Simulation summary

With PBEsol on r²SCAN+rVV10 geometries, we obtain for (0001)-oriented wurtzite Al<sub>0.67</sub>Sc<sub>0.33</sub>N between shorted (111)-oriented platinum electrodes (8 cation planes thick, ordered alloy with zigzag chains of the rarer cation, fcc Pt strained to fit the film, abrupt single-domain model, with Ga in place of all the outermost cations at its top interface, at the bottom electrode) (remark: the same calculation in r2SCAN+rVV10 missed its lab check; includes any change in the interface's bonding) a change in the electron barrier on polarization switching (pointing away from the electrode minus toward it) of -0.41 eV.